First-principles data

compound & system & functional & remark & result \\
\hline
charge-compensated In-doped tetragonal ZrO2 (P42/nmc) with In on 6.25% of cation sites and vacancies on 1.56% of O sites & +2% biaxial strain relative to the polar phase's (111) plane, lowest-energy orientation for this phase, one Zr30In2O63 SQS cell & r2SCAN+rVV10 & the tetragonal cell is distorted, and is tetragonal only on average & mean net Bader charge of In 1.99 e; mean net Bader charge of Zr 2.69 e; mean net Bader charge of O -1.34 e \\
amorphous indium gallium magnesium oxide with In:Ga:Mg = 1:1:1 & - & r2SCAN meta-GGA & a learned potential made the glass; not checked against measurements & mean In Bader charge 1.92 e; mean Ga Bader charge 1.93 e; mean Mg Bader charge 1.75 e; mean O Bader charge -1.40 e \\
(In, Ta):ZrO2, antipolar orthorhombic Pbca, In/(all cations) = 12.5%, Ta/(all cations) = 12.5% & σ = 0, single SQS configuration, Zr24In4Ta4O64 & r2SCAN+rVV10 & - & mean net Bader charge of In 2.03 e; mean net Bader charge of Zr 2.69 e; mean net Bader charge of Ta 3.04 e; mean net Bader charge of O -1.33 e \\
indium-doped HfO2, monoclinic P21/c polymorph, 6.25% cation-site substitution, 1.56% of O sites vacant as compensation & +2% biaxial strain relative to the polar phase's (111) plane, lowest-energy orientation for this phase, one Hf30In2O63 SQS cell & r2SCAN+rVV10 & - & mean net Bader charge of In 1.99 e; mean net Bader charge of Hf 2.72 e; mean net Bader charge of O -1.36 e \\
amorphous indium tin zinc oxide with In:Sn:Zn = 1:1:1 & - & r2SCAN meta-GGA & a learned potential made the glass; not checked against measurements & mean In Bader charge 1.95 e; mean Sn Bader charge 2.54 e; mean Zn Bader charge 1.32 e; mean O Bader charge -1.29 e \\
amorphous In_2Ga_1O_x & - & r2SCAN meta-GGA & a learned potential made the glass & mean In Bader charge 1.95 e; mean Ga Bader charge 1.95 e; mean O Bader charge -1.30 e \\
amorphous indium aluminum zinc oxide with In:Al:Zn = 3:1:2 & - & r2SCAN meta-GGA & a learned potential made the glass; not checked against measurements & mean In Bader charge 1.94 e; mean Al Bader charge 2.57 e; mean Zn Bader charge 1.30 e; mean O Bader charge -1.37 e \\
random zinc-blende InP0.25As0.75 alloy & - & r2SCAN meta-GGA & - & mean Bader charge per In atom 0.88 e; mean Bader charge per As atom -0.85 e; mean Bader charge per P atom -0.96 e \\
amorphous In-Sn-Zn oxide (In:Sn:Zn = 3:1:2) & - & r2SCAN meta-GGA & a learned potential made the glass; not checked against measurements & mean In Bader charge 1.94 e; mean Sn Bader charge 2.52 e; mean Zn Bader charge 1.31 e; mean O Bader charge -1.29 e \\
amorphous In-Ga-Zn oxide (In:Ga:Zn = 1:4:1) & - & r2SCAN meta-GGA & a learned potential made the glass & mean In Bader charge 1.97 e; mean Ga Bader charge 1.96 e; mean Zn Bader charge 1.33 e; mean O Bader charge -1.31 e \\
amorphous InGaZnO4 (cooled at 270 K/ps) & - & r2SCAN meta-GGA & a learned potential made the glass & mean In Bader charge 1.94 e; mean Ga Bader charge 1.94 e; mean Zn Bader charge 1.31 e; mean O Bader charge -1.30 e \\
tetragonal (P42/nmc) HfO2 with In on 6.25% of the cation sites and Ta on 6.25% of the cation sites & stress-free, one quasi-random Hf28In2Ta2O64 cell & r2SCAN+rVV10 & - & mean net Bader charge of In 2.03 e; mean net Bader charge of Hf 2.74 e; mean net Bader charge of Ta 3.01 e; mean net Bader charge of O -1.36 e \\
In/Ta co-substituted ZrO2 (monoclinic, P21/c) with cation fractions of 6.25% and 6.25%, respectively & σ = 0, single SQS configuration, Zr28In2Ta2O64 & r2SCAN+rVV10 & - & mean net Bader charge of In 2.04 e; mean net Bader charge of Zr 2.68 e; mean net Bader charge of Ta 3.04 e; mean net Bader charge of O -1.33 e \\
(In, Ta):Hf0.5Zr0.5O2, antipolar orthorhombic Pbca, In/(all cations) = 6.25%, Ta/(all cations) = 6.25% & σ = 0, single SQS configuration, Hf14Zr14In2Ta2O64 & r2SCAN+rVV10 & - & mean net Bader charge of In 2.04 e; mean net Bader charge of Hf 2.73 e; mean net Bader charge of Zr 2.69 e; mean net Bader charge of Ta 3.04 e; mean net Bader charge of O -1.34 e \\
non-polar orthorhombic HfO2 (space group Pbcn) co-doped with 3.12 cat.% In and 3.12 cat.% Ta & σ = 0, single SQS configuration, Hf30InTaO64 & r2SCAN+rVV10 & - & mean net Bader charge of In 2.04 e; mean net Bader charge of Hf 2.74 e; mean net Bader charge of Ta 3.06 e; mean net Bader charge of O -1.36 e \\
In/Nb co-substituted Pca2₁ ZrO2 (In on 12.5% of cation sites, Nb on 12.5% of cation sites) & σ = 0, single SQS configuration, Zr24In4Nb4O64 & r2SCAN+rVV10 & - & mean net Bader charge of In 2.03 e; mean net Bader charge of Zr 2.69 e; mean net Bader charge of Nb 2.88 e; mean net Bader charge of O -1.32 e \\